First-principles data

r2SCAN (VASP) run on Ag (Fm-3m), Cu on Ag's site at the coherent twin boundary on (111) finished: relaxation volume (far from the fault) = -10.6 Å³
DFT (r2SCAN) run on diamond cubic silicon, substitutional Se dopant complexed with a substitutional Se dopant, lowest-energy structure taken separately for each charge finished: relaxation volume (charge +1, Fermi level at the valence band top) = 10.7 Å³, relaxation volume (charge +1, Fermi level at the conduction band bottom) = 7.9 Å³, slope of the formation energy with tensile biaxial strain in the (001) plane (charge +1, Fermi level at the valence band top) = -82 meV/%, slope of the formation energy with tensile strain under uniaxial stress along [110] (charge +1, Fermi level at the valence band top, minimum over orientations) = -75 meV/%, slope of the formation energy with tensile strain under uniaxial stress along [110] (charge +1, Fermi level at the valence band top, maximum over orientations) = -2 meV/%
DD-r2SCAN run on cubic yttria (Ia3̄), Zr on the Y site complexed with the O self-interstitial, lowest-energy structure taken separately for each charge (remark: not checked against measurements) finished: relaxation volume (charge +1, Fermi level at the valence band top) = 0.3 Å³, relaxation volume (charge +1, Fermi level at the conduction band bottom) = 5.0 Å³, slope of the formation energy with tensile biaxial strain in the (001) plane (charge +1, Fermi level at the valence band top, minimum over orientations) = -46 meV/%, slope of the formation energy with tensile biaxial strain in the (001) plane (charge +1, Fermi level at the valence band top, maximum over orientations) = 32 meV/%, slope of the formation energy with tensile strain under uniaxial stress along [110] (charge +1, Fermi level at the valence band top, minimum over orientations) = -64 meV/%, slope of the formation energy with tensile strain under uniaxial stress along [110] (charge +1, Fermi level at the valence band top, maximum over orientations) = 45 meV/%
DFT (r2SCAN) run on bcc niobium, substitutional Ta dopant (remark: the same calculation in PBEsol missed its lab check) finished: relaxation volume = 0.0 Å³, slope of the formation energy with tensile biaxial strain in the (110) plane = 0 meV/%, slope of the formation energy with tensile strain under uniaxial stress along [100] = 0 meV/%
DFT (r2SCAN) run on zincblende gallium arsenide (F4̄3m), S on the As site complexed with Si on the As site, lowest-energy structure taken separately for each charge finished: relaxation volume (charge 0) = -3.9 Å³, slope of the formation energy with tensile biaxial strain in the (001) plane (charge 0, minimum over orientations) = 18 meV/%, slope of the formation energy with tensile biaxial strain in the (001) plane (charge 0, maximum over orientations) = 24 meV/%, slope of the formation energy with tensile strain under uniaxial stress along [110] (charge 0, minimum over orientations) = 8 meV/%, slope of the formation energy with tensile strain under uniaxial stress along [110] (charge 0, maximum over orientations) = 12 meV/%
HSEsol run on quartz (silica) (P3₂21), B on the Si site complexed with the K interstitial, lowest-energy structure taken separately for each charge (remark: depends on the cell's size; not checked against measurements) finished: relaxation volume (charge 0) = 25.5 Å³, slope of the formation energy with tensile biaxial strain in the (001) plane (charge 0) = -119 meV/%, slope of the formation energy with tensile strain under uniaxial stress along [100] (charge 0, minimum over orientations) = -96 meV/%, slope of the formation energy with tensile strain under uniaxial stress along [100] (charge 0, maximum over orientations) = 3 meV/%
hybrid DFT (HSE06) run on monoclinic ZrO2 (P21/c), C on O's site next to Sc on Zr's site, in its lowest form at each charge (remark: not checked against measurements) finished: relaxation volume (charge +1, Fermi level at the valence band top) = 2.5 Å³, relaxation volume (charge +1, Fermi level at the conduction band bottom) = 1.9 Å³
DFT (r2SCAN) run on diamond (carbon), substitutional Mg dopant complexed with a substitutional Mg dopant, lowest-energy structure taken separately for each charge finished: relaxation volume (charge -2, Fermi level at the valence band top) = 18.1 Å³, relaxation volume (charge -2, Fermi level at the conduction band bottom) = 16.5 Å³, slope of the formation energy with tensile biaxial strain in the (001) plane (charge -2, Fermi level at the valence band top) = -910 meV/%, slope of the formation energy with tensile strain under uniaxial stress along [110] (charge -2, Fermi level at the valence band top, minimum over orientations) = -591 meV/%, slope of the formation energy with tensile strain under uniaxial stress along [110] (charge -2, Fermi level at the valence band top, maximum over orientations) = -308 meV/%
DFT (r2SCAN) run on TiTaN2 (I41/amd), F migration by the interstitial mechanism, at the highest saddle for diffusion in three dimensions, F next to 1 Ti and 1 Ta and 2 N, host N displaced off the lattice sites (remark: the real crystal is probably full of vacancies, unlike this ideal one; rough, from a coarse k-mesh) finished: relaxation volume = 15.4 Å³
DFT (r2SCAN) run on α-aluminum oxide, C on the O site complexed with La on the Al site, lowest-energy structure taken separately for each charge (remark: not checked against measurements) finished: relaxation volume (charge 0) = 22.4 Å³, slope of the formation energy with tensile biaxial strain in the (001) plane (charge 0) = -602 meV/%, slope of the formation energy with tensile strain under uniaxial stress along [100] (charge 0, minimum over orientations) = -316 meV/%, slope of the formation energy with tensile strain under uniaxial stress along [100] (charge 0, maximum over orientations) = -116 meV/%
DFT (r2SCAN) run on β-gallium(III) oxide (C2/m), C on the O site complexed with Ge on the Ga site, lowest-energy structure taken separately for each charge (remark: not checked against measurements) finished: relaxation volume (charge 0) = 3.6 Å³
DFT (r2SCAN) run on titanium nitride (TiN) (Fm3̄m), C interstitial, other low-lying configuration, C substitutes for a kicked-out N, 1 N nearest neighbours, distorted N sublattice, 0.44 Å off the nearest ideal N site (remark: rough, from a coarse k-mesh) finished: relaxation volume = 13.0 Å³
DFT (r2SCAN) run on wurtzite aluminum nitride, O on the N site complexed with Zr on the Al site, lowest-energy structure taken separately for each charge (remark: not checked against measurements) finished: relaxation volume (charge -1, Fermi level at the valence band top) = 13.6 Å³, relaxation volume (charge -1, Fermi level at the conduction band bottom) = 6.8 Å³, slope of the formation energy with tensile biaxial strain in the (001) plane (charge -1, Fermi level at the valence band top) = -367 meV/%, slope of the formation energy with tensile strain under uniaxial stress along [100] (charge -1, Fermi level at the valence band top, minimum over orientations) = -137 meV/%, slope of the formation energy with tensile strain under uniaxial stress along [100] (charge -1, Fermi level at the valence band top, maximum over orientations) = -128 meV/%
DD-r2SCAN run on monoclinic hafnia (P2₁/c), In on the Hf site complexed with a vacant O site, lowest-energy structure taken separately for each charge (remark: not checked against measurements) finished: relaxation volume (charge +1, Fermi level at the valence band top) = 1.2 Å³, relaxation volume (charge +1, Fermi level at the conduction band bottom) = 2.5 Å³, slope of the formation energy with tensile biaxial strain in the (001) plane (charge +1, Fermi level at the valence band top) = 3 meV/%, slope of the formation energy with tensile strain under uniaxial stress along [100] (charge +1, Fermi level at the valence band top) = 11 meV/%
DFT (r2SCAN) run on zincblende silicon carbide, Au on the Si site, lowest-energy structure taken separately for each charge (remark: the spin is unsure; not checked against measurements) finished: relaxation volume (charge -1, Fermi level at the valence band top) = 9.3 Å³, relaxation volume (charge -1, Fermi level at the conduction band bottom) = 9.8 Å³, slope of the formation energy with tensile biaxial strain in the (001) plane (charge -1, Fermi level at the valence band top) = -179 meV/%, slope of the formation energy with tensile strain under uniaxial stress along [110] (charge -1, Fermi level at the valence band top, minimum over orientations) = -108 meV/%, slope of the formation energy with tensile strain under uniaxial stress along [110] (charge -1, Fermi level at the valence band top, maximum over orientations) = -82 meV/%
DFT (r2SCAN) run on HZO (HfZrO₄) (Pc), C on the O site complexed with Sr on the Hf site, ordered alloy, lowest-energy configuration for each charge state (remark: not checked against measurements) finished: relaxation volume (charge -2, Fermi level at the valence band top) = 18.4 Å³, relaxation volume (charge -2, Fermi level at the conduction band bottom) = 14.3 Å³, slope of the formation energy with tensile biaxial strain in the (001) plane (charge -2, Fermi level at the valence band top) = -212 meV/%, slope of the formation energy with tensile strain under uniaxial stress along [100] (charge -2, Fermi level at the valence band top) = -68 meV/%
DFT (r2SCAN) run on tungsten mononitride (WN) (Pm3̄m), Cl at a vacancy trap on the W sublattice, Cl adjacent to 3 W and 7 N, with off-site displacement of host N (remark: rough, from a coarse k-mesh) finished: relaxation volume = 7.7 Å³
hybrid DFT (HSE06) run on zincblende indium phosphide (F4̄3m), Hf on the In site, lowest-energy structure taken separately for each charge finished: relaxation volume (charge +1, Fermi level at the valence band top) = 2.4 Å³, relaxation volume (charge +1, Fermi level at the conduction band bottom) = 16.6 Å³, slope of the formation energy with tensile biaxial strain in the (001) plane (charge +1, Fermi level at the valence band top) = -10 meV/%, slope of the formation energy with tensile strain under uniaxial stress along [110] (charge +1, Fermi level at the valence band top) = -5 meV/%
DFT (r2SCAN) run on diamond-cubic Ge (Fd-3m), Re on Ge's site, in its lowest form at each charge finished: relaxation volume (charge -1, Fermi level at the valence band top) = -0.3 Å³, relaxation volume (charge -1, Fermi level at the conduction band bottom) = -7.8 Å³, slope of the formation energy with tensile biaxial strain in the (001) plane (charge -1, Fermi level at the valence band top) = 2 meV/%, slope of the formation energy with tensile strain under uniaxial stress along [110] (charge -1, Fermi level at the valence band top) = 1 meV/%
DFT (r2SCAN) run on boron nitride (BN) (F4̄3m), Ti on the B site, lowest-energy structure taken separately for each charge (remark: not checked against measurements) finished: relaxation volume (charge +1, Fermi level at the valence band top) = 11.5 Å³, relaxation volume (charge +1, Fermi level at the conduction band bottom) = 12.0 Å³, slope of the formation energy with tensile biaxial strain in the (001) plane (charge +1, Fermi level at the valence band top) = -440 meV/%, slope of the formation energy with tensile strain under uniaxial stress along [110] (charge +1, Fermi level at the valence band top) = -222 meV/%
DFT (r2SCAN) run on titanium monosilicide (TiSi) (Pnma), interstitial I diffusion, at rest I takes a site of Si and pushes that atom out, at the highest saddle for diffusion along [100], I next to 6 Ti and 3 Si, host Si/Ti displaced off the lattice sites (remark: rough, from a coarse k-mesh) finished: relaxation volume = 38.4 Å³
hybrid DFT (HSE06) run on alpha-quartz germania (P3₁21), Hf on the Ge site complexed with a vacant Ge site, lowest-energy structure taken separately for each charge (remark: depends on the cell's size; not checked against measurements) finished: relaxation volume (charge -1, Fermi level at the valence band top) = 1.8 Å³, relaxation volume (charge -1, Fermi level at the conduction band bottom) = -7.2 Å³
DFT (r2SCAN) run on wurtzite gallium nitride (P6₃mc), Ir on the Ga site, lowest-energy structure taken separately for each charge (remark: not checked against measurements) finished: relaxation volume (charge 0) = 5.0 Å³, slope of the formation energy with tensile biaxial strain in the (001) plane (charge 0) = -148 meV/%, slope of the formation energy with tensile strain under uniaxial stress along [100] (charge 0, minimum over orientations) = -74 meV/%, slope of the formation energy with tensile strain under uniaxial stress along [100] (charge 0, maximum over orientations) = -38 meV/%
DFT (r2SCAN) run on tantalum nitride (TaN) (P6̄2m), interstitial He diffusion, highest-lying saddle-point configuration for helium migration in the [001] direction, with 3 Ta and 3 N beside the migrating atom (remark: rough, from a coarse k-mesh) finished: relaxation volume = 4.8 Å³
DD-r2SCAN run on wurtzite zinc oxide, Sn on the Zn site complexed with the H interstitial, lowest-energy structure taken separately for each charge (remark: not checked against measurements) finished: relaxation volume (charge +1, Fermi level at the valence band top) = 14.2 Å³, relaxation volume (charge +1, Fermi level at the conduction band bottom) = 16.7 Å³, slope of the formation energy with tensile biaxial strain in the (001) plane (charge +1, Fermi level at the valence band top) = -179 meV/%, slope of the formation energy with tensile strain under uniaxial stress along [100] (charge +1, Fermi level at the valence band top, minimum over orientations) = -66 meV/%, slope of the formation energy with tensile strain under uniaxial stress along [100] (charge +1, Fermi level at the valence band top, maximum over orientations) = -16 meV/%
DFT (r2SCAN) run on magnesium oxide (MgO) (Fm3̄m), Ga on the Mg site complexed with the H interstitial, lowest-energy structure taken separately for each charge (remark: not checked against measurements) finished: relaxation volume (charge 0) = 11.7 Å³, slope of the formation energy with tensile biaxial strain in the (001) plane (charge 0) = -169 meV/%, slope of the formation energy with tensile strain under uniaxial stress along [110] (charge 0, minimum over orientations) = -103 meV/%, slope of the formation energy with tensile strain under uniaxial stress along [110] (charge 0, maximum over orientations) = -57 meV/%
DFT (r2SCAN) run on tantalum diboride (TaB₂) (P6/mmm), C interstitial, most favorable site, C coordination: 2 B, host B off-lattice (remark: the real crystal is probably full of vacancies, unlike this ideal one; rough, from a coarse k-mesh) finished: relaxation volume = 12.7 Å³
hybrid DFT (HSE06) run on rhombohedral LAO (R3̄c), Sr on the La site, lowest-energy structure taken separately for each charge (remark: rough, as the host's stress is far from linear; not checked against measurements) finished: relaxation volume (charge +1, Fermi level at the valence band top) = 1.4 Å³, relaxation volume (charge +1, Fermi level at the conduction band bottom) = -0.1 Å³